cubic La₄C in Pm3̄m / DFT (r2SCAN) / formation energy from the elements 0.04 eV/atom
triclinic LuBi₁₅Zr₈O₄₀ in P1 / r2SCANh / formation energy from the elements -2.24 eV/atom
Sc2(SeO3)3 in P63/m / DFT (r2SCAN) / formation energy from the elements -1.94 eV/atom [observed: Sc2(SeO3)3 (amorphous): formation enthalpy -660.91 kcal/mol (298 K, solution calorimetry)]
tetragonal double perovskite Sr₂CdWO₆ in I4/m / hybrid DFT (HSE06) / formation energy from the elements -2.40 eV/atom
hexagonal Ta₄Co₃ in P6/mmm / r2SCAN+rVV10 / formation energy from the elements -0.10 eV/atom
rhombohedral Ru₄Rh₅ in R3̄m / DFT (r2SCAN) / formation energy from the elements 0.00 eV/atom
orthorhombic OsSi₂ in Cmce / r2SCAN+rVV10 / formation energy from the elements -0.48 eV/atom [observed: formation enthalpy -24.6 kcal/mol, or -0.356 eV/atom (298 K)]
tetragonal LuAg₂GaAl₈S₁₆ in I4̄m2 / hybrid DFT (HSE06) / formation energy from the elements -1.11 eV/atom
ThCr2Si2-type SrCo₂Si₂ / DFT (r2SCAN) / formation energy from the elements -0.46 eV/atom
TaPt3 in Pmmn / r2SCAN+rVV10 / formation energy from the elements -0.77 eV/atom
orthorhombic Sr₂₃Hf₄OsO₃₂ in Cmmm / DFT (r2SCAN) / formation energy from the elements -3.02 eV/atom
triclinic Ag₈Hg₁₆In₇RhSe₃₂ in P1 / r2SCAN+rVV10 / formation energy from the elements -0.31 eV/atom